Simulation summary

NaLuS2 [R-3m] by r2SCAN → highest zone-centre line's slope with pressure 4.78 cm⁻¹ per GPa, highest zone-centre line's Grüneisen parameter 0.84, highest Raman-active line's slope with pressure 4.78 cm⁻¹ per GPa, least Grüneisen parameter of a zone-centre line above 50 cm⁻¹ 0.75, bulk modulus under hydrostatic pressure 51 GPa, highest vibration at Γ, without the longitudinal shift 290 cm⁻¹